Simulation summary

[DFT-r2SCAN] NaThO(AsO4) (C2/c): nearest-neighbour As–O distance = 1.69 Å, nearest-neighbour Th–O distance = 2.19 Å, nearest-neighbour Na–O distance = 2.25 Å
[DFT-r2SCAN] Pt8CuGa2 (C2/m): nearest-neighbour Pt–Ga distance = 2.52 Å, nearest-neighbour Pt–Cu distance = 2.61 Å
[DFT-r2SCAN] orthorhombic Zr4TiGa3 (Pmm2): first-neighbor distance r(Ga–Ga) = 2.54 Å, nearest-neighbour Ti–Ga distance = 2.57 Å, nearest-neighbour Zr–Ga distance = 2.82 Å, nearest-neighbour Zr–Ti distance = 2.86 Å
[DFT-r2SCAN] GaSbO3 (Pcca): nearest-neighbour Ga–O distance = 1.83 Å, nearest-neighbour Sb–O distance = 2.04 Å